| formula | symmetry | system | method | remark | E_surf [J m⁻²] |
|---|---|---|---|---|---|
| Ba2CaNbO6 | C2/m, #12 | (010) face, t_film = 5.9 Å | r2SCAN | - | 1.0 |
| PtRh4Ti5 | P4/mmm, #123 | (101) face, t_film = 8.6 Å | HSE06 | doubtful: it includes the strain energy of another functional's geometry | 2.2 |
| CoNi2Pt | P4mm, #99 | (110) face, t_film = 3.7 Å | HSEsol | doubtful: it includes the strain energy of another functional's geometry | 2.0 |
| BaIn5Y4 | P4/mmm, #123 | (110) face, t_film = 10.7 Å | SOGGA | doubtful: it includes the strain energy of another functional's geometry | 0.9 |
| Ni3Rb2S4 | Fmmm, #69 | (110) face, t_film = 5.0 Å | PBEsol | - | 0.8 |
| CFe2Sn2Y2 | C2/m, #12 | (010) face, t_film = 8.1 Å | r2SCAN | doubtful | 1.4 |
| ScZr5Rh6 | Cmmm | (010) surface, 20.7 Å film | r2SCAN+SOC | doubtful: it includes the strain energy of another functional's geometry | 1.5 |
| CrIr | P-6m2, #187 | (11-20) face, t_film = 9.3 Å | r2SCAN | doubtful: the cells may be in different spin or electronic states, so their differences needn't come from the stated change | 3.1 |